Simulation summary

perovskite SrZrO3 with 1 Y and 1 Ta both substituting for Zr per 8 formula units, lowest arrangement found, stress-free, space group P-1 by HSE06 on r²SCAN+rVV10 geometries (remark: not checked against measurements) → calculated band-gap energy 4.75 eV
B1 magnesia, vacancy-aluminum pair (V_Mg–Al_Mg), charge +1, spin 1, about C2v symmetry, nucleus: Mg with 6 O at 2.01 to 2.23 Å, 2.23 Å from the atom with the most spin, mean of 2 alike by HSE06 (remark: the isotropic part lacks core polarization) → ²⁵Mg HFC principal component Aii (smallest in magnitude) 1.93 MHz, ²⁵Mg principal hyperfine coupling constant of intermediate magnitude 3.22 MHz, largest-magnitude principal value of the ²⁵Mg hyperfine tensor 3.22 MHz
hydroxylated monoclinic (-111) HfO2 with surface densities of 2.3 × 10¹⁴ cm⁻² terminal OH, 2.3 × 10¹⁴ cm⁻² bridging OH and 2.3 × 10¹⁴ cm⁻² H2O, F atom (bonded to Hf of the surface; accepting 2 H bonds from O) of reacted HF (split into F (on Hf) and H (on O)), coverage 0.76 per nm² by r²SCAN ΔSCF on r²SCAN+rVV10 geometries (remark: not checked against measurements; other products may be lower) → F 1s binding energy shift relative to F bonded to H in gas-phase HF -4.86 eV, initial-state contribution to the F 1s core-level shift relative to F bonded to H in gas-phase HF -1.22 eV, screening contribution to the F 1s binding energy shift with respect to F bound to H in gaseous HF -3.64 eV
Ti substitution for W at the (103)[010] symmetric tilt GB in C11b-type WSi2, one solute atom per 1.00 nm² by PBEsol (remark: not checked against measurements) → solute binding energy at the most stable site relative to a substitutional site in bulk WSi2, negative if bound -0.27 eV
supported Sb_6 cluster on bare TiC(100), lowest form found, unreacted with the surface by r²SCAN+rVV10 (remark: this method missed its lab check; a larger cell may hold a lower, longer shape) → cluster binding energy per atom vs. separated adatoms on the surface (positive = bound) 0.52 eV, ΔE for detaching one adatom to infinite separation on the surface 0.43 eV, Eb = (E_slab + n E_atom − E_cluster/slab)/n 3.23 eV, energy required to break up into separate 4- and 2-atom clusters on the surface -0.33 eV, energy required to break up into separate 3- and 3-atom clusters on the surface -0.08 eV
monoclinic zirconium oxide [P2_1/c], niobium-germanium pair (Nb_Zr–Ge_Zr), charge 0, spin 1/2, about C1 symmetry, nucleus: O with 1 Ge at 1.84 Å and 2 Zr at 2.07 to 2.17 Å, 1.84 Å from the atom with the most spin by PBEsol on HSE06 geometries (remark: this charge is never the stable one) → a_iso(¹⁷O) -45.4 MHz, anisotropic ¹⁷O hyperfine coupling constant b (A∥ = a + 2b) -13.1 MHz, ¹⁷O NQCC -3.66 MHz, spin density integrated over the atom's Voronoi cell 0.081 electrons
GaN(10-10) (one NH2 per top Ga, one H per top N) after HF adsorption of 1.0 nm⁻², 0.99 nm² cell by r²SCAN+rVV10 (remark: from a provisional projection) → ICOHP(H-N), mean for added H bonded to 1 N -9.10 eV, average covalent bond order ICOBI between H and N for newly added H bonded to 1 N 0.85
gas-phase reaction MoH2Cp2 + HOSiH2OSiH2OH → MoH(OSiH2OSiH2OH)Cp2 + H2, path: direct proton transfer from the second OH; second reactant: a molecular model of a pair of neighbouring silanols; surface modeled: silica by ωB97X-D3(BJ) → Δ‡S at 298 K and 1 bar (singlet PES, referenced to separated reactants) -200.4 J/(mol K), ZPE contribution to ΔH‡ relative to the separated reactants on the singlet surface -3.8 kJ mol⁻¹
wurtzite-phase ZnO in which sulfur occupies 2.08% of the anion positions, stress-free, Zn48O47S cell, uniform polarization reversal through the layered hexagonal structure by r²SCAN (remark: the same calculation in r2SCAN+rVV10 missed its lab check; real films switch at far lower fields) → intrinsic coercive field from the maximum slope of the switching path, forward 19.8 MV/cm, intrinsic switching field from the maximum slope of the energy path, backward 19.9 MV/cm
C diffusion along the Σ13 (320)[001] symmetric tilt grain boundary in fcc Cu by RPBE (remark: the same calculation in r2SCAN missed its lab check) → activation enthalpy of diffusion in the [001] direction, including any defect formation enthalpy 0.65 eV, activation enthalpy of diffusion in the [2-30] direction, including any defect formation enthalpy 1.10 eV, minimum activation energy over directions, referenced to bulk diffusion -0.41 eV, Qgb − Qv + E_seg (minimum over directions, E_seg < 0 for segregation) -0.92 eV
bare W(110) surface, N atom (in NH2; bonded to 2 H, and to 2 W of the surface; one of 2 alike) of the adsorbed product of the step N2H4 → NH2* + NH2* (N2H4 dissociates at its N-N bond), coverage 0.88 per nm² by RPBE ΔSCF on r²SCAN+rVV10 geometries (remark: its lab check passed, but had no case like this; the product may have lower forms) → EB(N 1s) (EF = 0, calibrated to one experimental line) 398.31 eV
reaction Pt(CH3)2(CO)2* → Pt(CH3)2(CO)* + CO* on Si-terminated PtSi(011) (axes b < a < c) precovered with 2.5 H per nm², 1.58 nm² cell by RPBE//rev-vdW-DF2 (remark: it may split as it lands; only an estimate, as no saddle converged) → activation barrier relative to the adsorbed reactant 0.50 eV
Cl/Pd(111) with 11.4 Cl atoms nm⁻² adsorbed on the originally clean surface, 0.79 nm² cell by r²SCAN+rVV10 (remark: a rebuilt layer, which a real surface needn't reach; its electronic state is in doubt; r2SCAN+rVV10's magnetism here may be an artefact) → mean Bader charge before modification of surface Pd bonded to 1 Cl of the added atoms -0.03 e, mean net atomic charge (Bader) after modification, surface Pd with 1 added Cl neighbours 0.16 e, avg. Pd-Pd back bond length, surface before modification, intact bonds, surface Pd with 1 added Cl 2.754 angstrom, avg. Pd-Pd back bond length, modified surface, intact bonds, surface Pd with 1 added Cl 2.754 angstrom
wurtzite aluminum nitride [P6_3mc], interstitial titanium atom (Ti_i), charge +2, 2 unpaired electrons, no free-carrier scattering, 1e20 defects/cm³, 300 K, relaxation-time approximation by r²SCAN + T-matrix and Boltzmann transport (remark: this method missed its lab check on dopants that give free carriers; the defect's scattering is probably a little low; leaves out scattering by the defect's spin or reorientation) → frequency up to which the spectral thermal conductivity integrates to 50% of κ_lat 3.1 THz, cutoff phonon mean free path for 50% accumulation of κ_lat 710 nm
Si(110) surface with all other sites capped by H, band of the bend of SiH bonded to three Si (mixed with the bend of SiH bonded to Ge and two Si; 4 modes per cell) beside the reacting site before the step SiH2Cl2(g) → SiH2Cl* + Cl* (at two bonded surface atoms (bare Si and bare Ge)), 1.3 nm² cell by r²SCAN+rVV10 → ω_harm (lowest mode of the band) 618 cm-1, highest harmonic frequency in the band 634 cm-1
Zr on Ti's site in amorphous Ti35Al15N50, mean over sites by PBEsol on r²SCAN geometries (remark: not checked against measurements; a learned potential made the glass; some hops don't start from their lowest state; sites were chosen for an easy hop of the host's atom) → migration barrier into a neighboring Ti vacancy 0.58 eV